[WC] Rh2SrSiGe (I4mm) (remark: doubtful: it includes the strain energy of another functional's geometry): relative energy E_rel (reference: Cm structure) = -5.13 meV per atom
[r2SCAN] Al2CoIr (P4/mmm), (001) biaxial strain, ε = +1%: ε⊥ (normal to the (001) plane) = -0.684 %
[PET-OMAD-S (machine-learned potential)] PtSbSe (P3m1): Debye temperature from elastic constants = 173.9 K
[PBEsol+DMFT] GaMn2WB4 (Pmmm): max. long-lived d moment (PM state) = 1.059 μ_B, maximum instantaneous local moment of a d shell = 2.143 μ_B, mass enhancement m*/m = 2.554
[PBEsol] GaCr2C MAX phase, (0001) biaxial strain, ε = -1%: average DOS within approximately ±0.2 eV of the Fermi level = 0.774 states/eV per atom, strain energy per atom = 2.247 meV per atom, mean biaxial stress (tension positive) = -3.553 GPa
[HSE06] Y4PbCaO8 (F-43m): volumetric mass density = 5.334 g cm⁻³, mean nearest-neighbour distance = 2.289 Å, unit-cell parameter a = 9.691 Å, Pb-site bond length averaged over the 4 nearest neighbours = 2.396 Å
[r2SCAN] FeCo2Pt4Ni (P2/m), +0.5% biaxial strain in the (100) plane: theoretical E_gap = 0.0 eV
[HSE06] Ni2Y2O7 (Fd-3m): formation energy from the elements = -2.1 eV per atom
[PBEsol] Ga2AgMgBa (F222): volume = 24 Å³ per atom
[PBEsol] PtPd4RuSi3 (Amm2): average DOS within approximately ±0.2 eV of the Fermi level = 0.402 states/eV per atom, G_VRH = 63.22 GPa, Young's modulus E in the Hill approximation = 172.0 GPa, polycrystalline Poisson's ratio ν (Hill average) = 0.360, polycrystalline longitudinal sound velocity = 5.221 km/s, polycrystalline transverse sound velocity = 2.439 km/s
[r2SCAN] IrO3 (R-3c), +1% biaxial strain in the (11-20) plane: volume = 11 Å³ per atom
[PET-MAD-S 1.6 (machine-learned potential)] ZnHg2MgTe4 (R3m): volume = 27 Å³ per atom
[HSE06] VMnCl4I2 (C2/m): magnetic moment per atom = 0.8 Bohr magnetons per atom
[PBE0] Zr4Sr3BaO12 (P-42m): theoretical lowest direct bandgap = 5.882 eV
[r2SCAN] Co3NbGe2 (P63/mmc): average DOS within approximately ±0.4 eV of the Fermi level = 0.539 states/eV per atom, spin polarization near the Fermi level = 39.85 %, largest local spin magnetic moment μ_spin = 0.634 μ_B
[r2SCAN] Zr6GaP2 (P-62m), +1.5% biaxial strain in the (0001) plane: average DOS within approximately ±0.2 eV of the Fermi level = 0.295 states/eV per atom, strain energy per atom = 6.580 meV per atom, mean biaxial stress (tension positive) = 3.616 GPa
[PBEsol+DMFT] Ni5SnS2 (I4/mmm): max. long-lived d moment (PM state) = 0.107 μ_B, maximum instantaneous local moment of a d shell = 1.030 μ_B, mass enhancement m*/m = 1.436
[r2SCAN] Cr4WTa5 (P4/mmm): volume = 15 Å³ per atom
[PET-MAD-S 1.6 (machine-learned potential)] Sn2Ru (Fm-3m): polycrystalline longitudinal sound velocity = 3.868 km/s, polycrystalline transverse sound velocity = 1.499 km/s, Debye temperature from elastic constants = 183.2 K
[HSE06] PtHf2Ge (P21/m), lattice parameters set to Hf2CoGe values: theoretical E_gap = 0.0 eV
[HSE06] PbCs2F2I4 (I4/mmm) (remark: doubtful): mh* (harmonic average over directions) = 0.846 m0
[PET-OMAD-S+D3(BJ) (machine-learned potential)] Sb2S2Se (R3m): second-order elastic constant C44 = 34.04 GPa, polycrystalline Poisson's ratio ν (Hill average) = 0.296
[B1WC] In5Sb3S3 (Pmm2): theoretical lowest direct bandgap = 0.612 eV, median energy of optical excitations = 4.369 eV
[PBEsol] NaCs2SbO4 (I-4): electron effective mass m* = 0.45 m0